[r2SCAN meta-GGA] CeGdZn2As2O2 (P4mm): electric field gradient Vzz at Gd = 17.5 ×10²¹ V/m², Gd-site field-gradient asymmetry parameter = 0.06, abs(CQ) for Gd = 538 MHz, frequency of the uppermost Gd NQR line = 269 MHz, electric field gradient Vzz at Zn = -0.85 ×10²¹ V/m², Zn-site field-gradient asymmetry parameter = 0.38
[r2SCAN meta-GGA] hexagonal CaMgIn (P6_3/mmc, hexagonal): electric field gradient Vzz at Ca = -0.30 ×10²¹ V/m², Ca-site field-gradient asymmetry parameter = 0.00, abs(CQ) for Ca = 0.293 MHz, frequency of the uppermost Ca NQR line = 0.063 MHz, electric field gradient Vzz at Mg = 1.87 ×10²¹ V/m², Mg-site field-gradient asymmetry parameter = 0.00
[r²SCAN+rVV10] rhombohedral CsICl2 (R-3m, rhombohedral): electric field gradient Vzz at Cs = 3.34 ×10²¹ V/m², Cs-site field-gradient asymmetry parameter = 0.00, abs(CQ) for Cs = 0.277 MHz, frequency of the uppermost Cs NQR line = 0.059 MHz, electric field gradient Vzz at I = 176 ×10²¹ V/m², I-site field-gradient asymmetry parameter = 0.00
[r²SCAN+rVV10] orthorhombic AgSb (Cmcm, orthorhombic): electric field gradient Vzz at Ag = 0.79 ×10²¹ V/m², Ag-site field-gradient asymmetry parameter = 0.06, electric field gradient Vzz at Sb = 6.32 ×10²¹ V/m², Sb-site field-gradient asymmetry parameter = 0.50, abs(CQ) for Sb = 83.0 MHz, frequency of the uppermost Sb NQR line = 23.8 MHz
[r2SCAN meta-GGA] CaRh2Sn2 (P4/nmm): electric field gradient Vzz at Ca = 0.69 ×10²¹ V/m², Ca-site field-gradient asymmetry parameter = 0.00, abs(CQ) for Ca = 0.677 MHz, frequency of the uppermost Ca NQR line = 0.145 MHz
[r2SCAN meta-GGA] tetragonal HoCo2Ge2 (I4/mmm, tetragonal): electric field gradient Vzz at Co = 2.13 ×10²¹ V/m², Co-site field-gradient asymmetry parameter = 0.92, abs(CQ) for Co = 21.7 MHz, frequency of the uppermost Co NQR line = 4.22 MHz, electric field gradient Vzz at Ge = 7.66 ×10²¹ V/m², Ge-site field-gradient asymmetry parameter = 0.07
[r2SCAN meta-GGA] tetragonal Mn6NiPdN2 (P4/mmm, tetragonal): electric field gradient Vzz at Ni = -0.65 ×10²¹ V/m², Ni-site field-gradient asymmetry parameter = 0.00, abs(CQ) for Ni = 2.55 MHz, frequency of the uppermost Ni NQR line = 1.28 MHz, electric field gradient Vzz at N = -0.50 ×10²¹ V/m², N-site field-gradient asymmetry parameter = 0.41
[r2SCAN meta-GGA] orthorhombic ZrNbB3 (Cmcm, orthorhombic): electric field gradient Vzz at Zr = 3.48 ×10²¹ V/m², Zr-site field-gradient asymmetry parameter = 0.08, abs(CQ) for Zr = 14.8 MHz, frequency of the uppermost Zr NQR line = 4.43 MHz, electric field gradient Vzz at Nb = 5.65 ×10²¹ V/m², Nb-site field-gradient asymmetry parameter = 0.12
[r²SCAN+rVV10] orthorhombic Rb2BaCdSb2 (Pmc2_1, orthorhombic): electric field gradient Vzz at Ba = 5.09 ×10²¹ V/m², Ba-site field-gradient asymmetry parameter = 0.13, abs(CQ) for Ba = 29.0 MHz, frequency of the uppermost Ba NQR line = 14.6 MHz, electric field gradient Vzz at Cd = -4.24 ×10²¹ V/m², Cd-site field-gradient asymmetry parameter = 0.77
[r²SCAN+rVV10] rhombohedral Sb2PoSe2 (R3m, rhombohedral): electric field gradient Vzz at Po = 15.7 ×10²¹ V/m², Po-site field-gradient asymmetry parameter = 0.00
[r2SCAN meta-GGA] monoclinic KSrPtO3 (C2/m, monoclinic): electric field gradient Vzz at K = -1.23 ×10²¹ V/m², K-site field-gradient asymmetry parameter = 0.56, abs(CQ) for K = 1.79 MHz, frequency of the uppermost K NQR line = 0.943 MHz, electric field gradient Vzz at Sr = -2.91 ×10²¹ V/m², Sr-site field-gradient asymmetry parameter = 0.95
[r²SCAN+rVV10] tetragonal La5Al4Br4 (I4/mcm, tetragonal): electric field gradient Vzz at Al = 1.58 ×10²¹ V/m², Al-site field-gradient asymmetry parameter = 0.00, abs(CQ) for Al = 5.61 MHz, frequency of the uppermost Al NQR line = 1.68 MHz
[r2SCAN meta-GGA] Sr2Mn2CuAs2O2 (I-4m2): electric field gradient Vzz at O = 6.09 ×10²¹ V/m², O-site field-gradient asymmetry parameter = 0.52, abs(CQ) for O = 3.77 MHz, frequency of the uppermost O NQR line = 1.08 MHz
[r2SCAN meta-GGA] KLi2Au2As2 (R-3m): electric field gradient Vzz at K = -0.64 ×10²¹ V/m², K-site field-gradient asymmetry parameter = 0.00, abs(CQ) for K = 0.933 MHz, frequency of the uppermost K NQR line = 0.466 MHz, electric field gradient Vzz at Li = -0.01 ×10²¹ V/m², electric field gradient Vzz at As = -20.5 ×10²¹ V/m²
[r2SCAN meta-GGA] orthorhombic SrCaZnGa (Amm2, orthorhombic): electric field gradient Vzz at Sr = 2.10 ×10²¹ V/m², Sr-site field-gradient asymmetry parameter = 0.91, abs(CQ) for Sr = 15.5 MHz, frequency of the uppermost Sr NQR line = 2.40 MHz, electric field gradient Vzz at Ca = 1.24 ×10²¹ V/m², Ca-site field-gradient asymmetry parameter = 0.19
[r²SCAN+U+rVV10] monoclinic Sr2VCl6 (P2_1/c, monoclinic): electric field gradient Vzz at Sr = -2.93 ×10²¹ V/m², Sr-site field-gradient asymmetry parameter = 0.41, abs(CQ) for Sr = 21.6 MHz, frequency of the uppermost Sr NQR line = 3.55 MHz, electric field gradient Vzz at V = -1.41 ×10²¹ V/m², V-site field-gradient asymmetry parameter = 0.81